AuScO2 in P6_3/mmc; r2SCAN meta-GGA; density 8.24 g/cm³; energy above competing phases 17 meV/atom; cohesive energy 5.71 eV/atom
LaRu2Si2 in I4/mmm; r2SCAN meta-GGA; density 7.39 g/cm³; energy above competing phases -106 meV/atom; states at Fermi level 0.37 per eV per atom
WO(P2O7) in C2/m; r2SCAN+rVV10; density 4.65 g/cm³; energy above competing phases -13 meV/atom; cohesive energy 5.77 eV/atom
CaRuBeH6 in P3m1; r2SCAN meta-GGA; density 2.74 g/cm³; energy above competing phases 41 meV/atom; cohesive energy 3.30 eV/atom
InTe (indium(II) telluride) in C2/m; r2SCAN meta-GGA; density 5.17 g/cm³; energy above competing phases 50 meV/atom; cohesive energy 2.76 eV/atom [experiment: InTe (I4/mcm): density = 6.29 g/cm³ (298 K)]
Li3(N3)Br2 in C2/m; r2SCAN meta-GGA; density 2.59 g/cm³
NbN2 (niobium dinitride) in P-6m2; r2SCAN meta-GGA; density 6.33 g/cm³; energy above competing phases 404 meV/atom; cohesive energy 5.89 eV/atom; states at Fermi level 0.15 per eV per atom
SrHgGeSe4 in Ama2; r2SCAN+rVV10; density 5.78 g/cm³; energy above competing phases -13 meV/atom; cohesive energy 3.42 eV/atom [experiment: density = 5.814 g/cm³ (orthorhombic, 153 K, calculated from the unit cell)]